[DFT-r2SCAN] monoclinic hafnia, Ba replacing Hf (Ba_Hf), spin state with total moment 0 μB for defect charge 0 and 1 μB for defect charge -1 (remark: one charge is never the lowest (negative U)): ΔQ in the one-dimensional configuration coordinate diagram (0/-1) = 5.03 amu^½ Å, ΔR_max between charge states 0 and -1 = 0.48 Å
[DD-r2SCAN] β-silicon nitride, Os replacing Si (Os_Si), spin state with total moment 2 μB for defect charge +2 and 1 μB for defect charge +1 (remark: the spin is unsure): ΔQ in the one-dimensional configuration coordinate diagram (+2/+1) = 0.81 amu^½ Å, ΔR_max between charge states +2 and +1 = 0.05 Å
[HISS] wurtzite GaN (P63mc), vacancy of Ga, net spin 2 μB at charge -1 and 1 μB at charge -2: ΔQ in the one-dimensional configuration coordinate diagram (-1/-2) = 1.74 amu^½ Å, ΔR_max between charge states -1 and -2 = 0.11 Å
[DFT-r2SCAN] diamond cubic silicon (Fd-3m), C-vacancy complex (C_Si–Vac_Si), spin state with total moment 1 μB for defect charge -1 and 0 μB for defect charge -2 (remark: the spin is unsure; one charge would lose its carrier to a band): ΔQ in the one-dimensional configuration coordinate diagram (-1/-2) = 4.00 amu^½ Å, ΔR_max between charge states -1 and -2 = 0.40 Å
[DD-r2SCAN] α-quartz silicon dioxide (P3_221), defect pair of As replacing Si and an O vacancy defect (As_Si–Vac_O), M_tot = 0 μ_B at q = +1, M_tot = 1 μ_B at q = 0, metastable state at q = 0: ΔQ in the one-dimensional configuration coordinate diagram (+1/0) = 10.16 amu^½ Å, ΔR_max between charge states +1 and 0 = 0.88 Å
[DD-r2SCAN] 4H-silicon carbide (P6_3mc), interstitial Ni atom (Ni_i), M_tot = 2 μ_B at q = +2, M_tot = 1 μ_B at q = +1, metastable state at q = +1: ΔQ in the one-dimensional configuration coordinate diagram (+2/+1) = 2.22 amu^½ Å, ΔR_max between charge states +2 and +1 = 0.25 Å
[DD-r2SCAN] sapphire (aluminum oxide), Y replacing Al (Y_Al), spin state with total moment 1 μB for defect charge +1 and 0 μB for defect charge 0: ΔQ in the one-dimensional configuration coordinate diagram (+1/0) = 2.20 amu^½ Å, ΔR_max between charge states +1 and 0 = 0.22 Å
[DFT-r2SCAN] IGZO (P2/m), defect pair of Li replacing Zn and an In vacancy defect (Li_Zn–Vac_In), with an ordered cation distribution, In sublattice site surrounded by 6 O at 2.19 Å on average, net spin moment 2 μB when the charge is 0 and 1 μB when it is -1 (remark: the same atoms are lower as another defect): ΔQ in the one-dimensional configuration coordinate diagram (0/-1) = 1.72 amu^½ Å, ΔR_max between charge states 0 and -1 = 0.11 Å